At the transition-state theory on ωB97M-V//r2SCAN+rVV10 level, MoO2Cl2 adsorbed on a full inhibitor layer of octylphosphonic acid (bound by OctPO3H2 + OH* → PC8H18O3* + H2O; 4.1 per nm²) on amorphous SiO2 with 4.1×10¹⁴ OH/cm² (in-plane cell area 1.45 nm²) (remark: not checked against measurements; one patch of a glass that a learned potential made; the slab has a lower form; with estimated vibrations) shows a log10 of the molecular desorption rate constant in s⁻¹ at 250 °C of 12.4.
According to transition-state theory on ωB97M-V//r2SCAN+rVV10, HfI4 adsorbed on a full inhibitor layer of bis(dimethylamino)dimethylsilane (bound by SiMe2(NMe2)2 + H* → SiC4H12N* + C2H7N; 1.7 per nm²), less one molecule per cell, on amorphous HfO2 with 6.7 OH per nm² (1.19 nm² cell) (remark: not checked against measurements; one patch of a glass that a learned potential made; with estimated vibrations) has a log10 of the molecular desorption rate constant in s⁻¹ at 150 °C of 0.0, a log10 of the molecular desorption rate constant in s⁻¹ at 250 °C of 3.6 and a log10 of the molecular desorption rate constant in s⁻¹ at 350 °C of 6.0.
At the transition-state theory on r2SCAN+rVV10 level, H2 adsorbed on a full inhibitor layer of 1,3-dimethylimidazol-2-ylidene (bound by IMe → C5H7N2* + ½ H2; 3.4 per nm²) on bare TiN(100) (1.78 nm² cell) (remark: this method missed its lab check on layers' densities and losses) shows a log10 of the molecular desorption rate constant in s⁻¹ at 350 °C of 13.0 and a log10 of the molecular desorption rate constant in s⁻¹ at 450 °C of 13.0.